Simulation summary

At the r2SCAN meta-GGA level, Hf3MoNb2N6 [P-3m1] shows a formation energy of -1.5 eV/atom.